1. OH* on Al-terminated θ-CuAl$_{2}$(001), 1.46 nm² cell: rev-vdW-DF2 (remark: not checked against measurements) average formation energy per adsorbate with respect to H$_{2}$O and H$_{2}$ gases, 0.7 adsorbates/nm² -1.49 eV